Computed values

H_i^× in Ba1 In8 Mg4 in C2/m, no. 12 (26-atom cell, from the pure elements) was studied in MS-B86bl (remark: doubtful: it includes the strain energy of another functional's geometry), where its ΔEf equals 0.39 eV. BaPdCu5P2 in P4/mmm was studied in HSE06, where its electronic DOS in a window of about ±0.4 eV centered on the Fermi energy equals 0.174 states/eV per atom. Within HSE06, Ag6 Cs1 Rb1 S1 Te3 in Cm, no. 8 is found to have an enthalpy of formation of -0.49 eV/atom. Within PBEsol, Ta_Nb (8-fold site) in Mo1 Nb5 Ti2 in I4/mmm, no. 139 (10% Ta) is found to have an electronic DOS in a window of about ±0.4 eV centered on the Fermi energy of 1.446 states/eV per atom. Within r²SCAN+SOC, a (11-20)-oriented Au1 La2 Si2 Zn1 surface in P-6m2, no. 187 (6.4 Å film) is found to have a calculated VBM–CBM gap of 0.00 eV. Pb_Ta in Ba4 O9 Ta2 in P6_3/m, no. 176 (1 in 4) was studied in r2SCAN, where its unit-cell parameter a equals 6.129 Å, its cell length c equals 16.71 Å, its ⟨d⟩ from the doped site to its 3 NNs equals 2.089 Å and its lattice volume change on a per-atom basis equals 2.216 %. Within TASK, a (10-10)-oriented Au2 Nb1 surface in P6/mmm, no. 191 (8.0 Å film) is found to have a work function φ of 4.97 eV. Within r2SCAN, Li_Si in C40 CrSi2 in P6_222, no. 180 (1 in 18) is found to have a calculated energy separation between the highest filled and lowest empty states of 0.000 eV.